{"formula": "BiTe", "sg": "R-3m", "case": "biaxial ε∥ = -1%, (0001) plane", "xc": "DFT-PBE", "density of states within about 0.2 eV of the Fermi level [states/eV per atom]": 0.714, "energy relative to the unstrained cell [meV/atom]": 1.663, "mean in-plane stress, positive in tension [GPa]": -0.589}
{"formula": "AlCrTiC", "sg": "P-3m1", "case": "biaxial ε∥ = -1%, (0001) plane", "xc": "DFT-PBE", "density of states within about 0.2 eV of the Fermi level [states/eV per atom]": 0.493, "energy relative to the unstrained cell [meV/atom]": 2.666, "mean in-plane stress, positive in tension [GPa]": -3.390}